Calculations on a surface N atom (bonded to H and Si, and to C of the adsorbate; donating an H bond to N; 0.6 Å below the adsorbate-free surface's top heavy atom) beside reacted hexafluorobutadiene (split into C4F5 (on N) and F (on Si)) on amorphous Si3N4 (NH2: 4.3 nm⁻², NH: 4.3 nm⁻²) (coverage 0.86 per nm²) with HSE06 ΔSCF on r2SCAN+rVV10 geometries (remark: its lab check passed, but had no case like this; one small patch, and a learned potential made the glass; the surface is metastable, as it has a lower form; other products may be lower) yield a N 1s core-level binding energy (CLBE, from the surface's pre-adsorption vacuum level, aligned to one measured peak) of 402.69 eV and a N 1s CLS relative to the substrate component of 1.61 eV.